Calculated properties

crystal & space group & theory & result \\
\hline
C14H14O2Se2 & P-1 & HSE06 & calculated electronic band gap 3.37 eV \\
Ti$_{4}$Cu$_{3}$Ga intermetallic & No. 166 & r²SCAN & magnetic moment per atom 0.37 Bohr magnetons per atom \\